[r2SCAN+rVV10] triclinic Cr(C₃H₆O)₂(SCN)₂ (P1̄, No. 2): nitrogen electric field gradient (Vzz) = -2.42 ×10²¹ V/m², (Vxx − Vyy)/Vzz at the N site = 0.18, magnitude of CQ(N) = 1.19 MHz, N NQR frequency ν_NQR (highest line) = 0.948 MHz, chromium electric field gradient (Vzz) = 3.57 ×10²¹ V/m², (Vxx − Vyy)/Vzz at the Cr site = 0.67
[r2SCAN+rVV10] Ba2LaGeSe5 (Cmc21): lanthanum electric field gradient (Vzz) = 5.44 ×10²¹ V/m², (Vxx − Vyy)/Vzz at the La site = 0.12, magnitude of CQ(La) = 27.1 MHz, La NQR frequency ν_NQR (highest line) = 5.80 MHz, germanium electric field gradient (Vzz) = -8.48 ×10²¹ V/m², (Vxx − Vyy)/Vzz at the Ge site = 0.42